DFT results

r²SCAN predicts that trirutile-type MgBi2O6(100) surface (slab thickness = 7.3 Å) has a CBM depth below vacuum of 7.03 eV. non-SCC DFTB (tight binding) predicts that a (110) slab of orthorhombic tridymite (SiO2) (C2221, no. 20) (slab thickness = 4.4 Å) has a surface energy σ of 0.71 J/m^2. In the lab, SiO2 (amorphous) shows a mean surface energy of 0.259 J/m² (296 K, heat of solution).